DFT results

With r2SCAN, we obtain for the (010) surface of Hg3S2Se (Cmc21) (10.9 Å film) a γ$_{surf}$ of 0.2 J/m².
With LDA, we obtain for the (110) surface of K5AuCl4 (C2/m) (12.6 Å film) (remark: doubtful: it includes the strain energy of another functional's geometry) a γ$_{surf}$ of 0.3 J/m².